DFT results

We ran r2SCAN on an O atom (neighbours Ga at 1.88 Å (which has 4 O), Ga at 1.92 Å (4 O), In at 2.23 Å (4 O); 2.97 Å from the defect) at an O vacancy holding one H (charge 0; as H on metal; the missing O was bonded to 1 In and 2 Ga; nearest metals Ga at 1.7 Å, Ga at 1.7 Å, Zn at 2.9 Å, In at 3.4 Å and Zn at 3.5 Å) in amorphous InGaZnO4 generated with a cooling rate of 270 K/ps (remark: not checked against measurements; a learned potential made the glass; this form is never the stable one in HSE06) and found that its one-third of the trace of the ¹⁷O hyperfine tensor is -56.0 MHz, its principal ¹⁷O hyperfine coupling constant of smallest magnitude is -45.6 MHz, its ¹⁷O hyperfine principal value (intermediate in magnitude) is -45.7 MHz and its principal value of A(¹⁷O) with the largest magnitude is -76.7 MHz.